Calculated properties

crystal	symmetry	method	calculated bandgap energy [eV]
Cs3AuF6	P4/mnc	r2SCAN	1.8
Ca3MnN3	Cmcm	HSE06	1.5